First-principles data

(101)-oriented α-cristobalite SiO2 with surface concentrations of 2.4 × 10¹⁴ OSi(CH3)3/cm² and 2.4 × 10¹⁴ OH/cm², C atom (in a molecule with no bond to the surface; bonded to 2 O and C) of intact adsorbed acetic acid, at a coverage of 0.61/nm² / r2SCAN+rVV10 (remark: one of several forms of this termination; at best metastable, as a reacted form is lower) / shortest bond length C-O: 1.22 Å / longest bond length C-O: 1.33 Å / bond length C-C: 1.50 Å / height above the adsorbate-free surface's top heavy atom: -0.9 Å
hydroxylated m-HfO2(-111) with terminal and bridging OH coverages of 2.3 and 2.3 nm⁻², C atom (in C2H3O2; bonded to 2 O and C) of reacted acetic acid (split into C2H3O2 (on Hf) and H (on O)), at a coverage of 0.76/nm² / r2SCAN+rVV10 (remark: other products may be lower) / shortest bond length C-O: 1.25 Å / longest bond length C-O: 1.28 Å / bond length C-C: 1.50 Å / height above the adsorbate-free surface's top heavy atom: 0.8 Å
half-monolayer (2×1) phase of O in triply coordinated sites on Mo(110), C atom (bonded to 2 O and C) of intact adsorbed acetic acid, at a coverage of 0.89/nm² / r2SCAN+rVV10 / shortest bond length C-O: 1.26 Å / longest bond length C-O: 1.29 Å / bond length C-C: 1.48 Å / height above the adsorbate-free surface's top heavy atom: 1.9 Å
Si(100)-(2×1), with one Cl on each dimer atom, C atom (in C2HF3O2; bonded to 2 O and C, and to Si of the surface) of reacted CF3COOH (inserted into a surface Si-Si bond), coverage 0.85 per nm² / r2SCAN+rVV10 (remark: other products may be lower) / shortest bond length C-O: 1.39 Å / longest bond length C-O: 1.42 Å / bond length C-C: 1.53 Å / bond length C-Si (to the surface): 1.93 Å / height above the adsorbate-free surface's top heavy atom: -0.5 Å